DFT results

formula	space group	theory	calculated blueshift of the absorption onset from the bandgap [eV]	lowest photon energy with direct absorption coefficient α_dir ≥ 10 μm⁻¹ [eV]	optical absorption coefficient for vertical transitions at a wavelength of 589 nm [per μm]	photovoltaic efficiency limit of a 0.5 μm film from direct optical transitions [%]
triclinic C16H13NO	P-1	r2SCAN+rVV10 shifted to the HSE06 gap	0.17	2.68	0.00	9.1
tetragonal Cl2FTlV	P4/mmm	r2SCAN+U shifted to the HSE06 gap	1.28	5.38	0.00	0.8
hexagonal AtOTl3	P63/mmc	r2SCAN+rVV10 shifted to the HSE06 gap	0.03	2.33	4.1	28.9
hexagonal AgCoS2	P63/mmc	r2SCAN shifted to the HSE06 gap	1.04	2.43	0.00	7.7
monoclinic Br6FePt	C2/c	r2SCAN+U+rVV10 shifted to the HSE06 gap	0.06	2.61	2.7	20.9
monoclinic S4Sn3Sr	Pm	r2SCAN+rVV10 shifted to the HSE06 gap	0.07	2.31	5.1	28.0
monoclinic Cd2SeTe3Zn2	C2	r2SCAN+rVV10 shifted to the HSE06 gap	0.09	3.09	3.3	24.7
Na4IrO4	I4/m	r2SCAN shifted to the HSE06 gap	0.03	2.50	0.00	9.1
γ-Cl2Pd	-	r2SCAN+rVV10 shifted to the HSE06 gap	0.64	3.07	0.00	6.9
rhombohedral CrIn2O6V	R3	r2SCAN+U shifted to the HSE06 gap	0.30	3.88	0.00	4.8
monoclinic Co4O13Sr6	C2/m	r2SCAN+U shifted to the HSE06 gap	0.23	2.41	0.31	17.6
monoclinic Ba6Bi2NP	P21/c	r2SCAN+rVV10 shifted to the HSE06 gap	0.34	2.06	12	24.6